First-principles data

crystal; space group; case; functional; remark; result
ZrPtSi4; Amm2, No. 38; -; RPBE; -; N(E) within ~0.2 eV of EF 0.464 states/eV per atom
Li4AgF5; C2/m, No. 12; under biaxial strain of +1.5% in the (001) plane; DFT (PBEsol); -; "a-axis lattice constant 9.703 Å; unit cell dimension b 2.876 Å; unit cell dimension c 7.926 Å; mass per unit volume 3.879 g/cm^3; mean nearest-neighbor separation 2.008 Å; d_min(Li–first shell) 1.923 Å"
TiRhNi2; P63/mmc, No. 194; -; DFT (PBE); -; enthalpy of formation -0.50 eV per atom
Sr2SnTiO6; I4/m, No. 87; -; DFT (PBEsol); without LO-TO splitting; highest phonon wavenumber at q = 0 (without LO–TO splitting) 785 cm-1
B5P3As2; R3m, No. 160; -; DFT-LDA; without LO-TO splitting; highest phonon wavenumber at q = 0 (without LO–TO splitting) 811 cm-1
TiPtRu2Si4; Pm; at 10 GPa; DFT-LDA; -; "a-axis lattice constant 5.579 Å; unit cell dimension b 2.976 Å; unit cell dimension c 6.424 Å; mass per unit volume 8.680 g/cm^3; mean nearest-neighbor separation 2.382 Å; average nearest-neighbor distance at the 12-coordinate Ru site 2.687 Å"
TaPtTe4; P2/m, No. 10; -; PBE+D3(BJ); -; enthalpy of formation -0.21 eV per atom
CdZnNb2S7; C2; -0.75% biaxial strain in the (001) plane; DFT (PBEsol); -; "distance from sulfur to the furthest atom in its first coordination sphere 2.588 Å; strain component in the direction normal to (001) 0.831 %"